| compound | symmetry | case | functional | mass-weighted structural difference ΔQ = (Σ m_i ΔR_i²)^½ between charge states +1 and 0 [amu^½ Å] | largest single-atom relaxation between charge states +1 and 0 [angstrom] |
|---|---|---|---|---|---|
| 3C-SiC | F-43m | Au on Si's site, net spin 2 μB at charge +1 and 3 μB at charge 0 | HISS | 0.63 | 0.06 |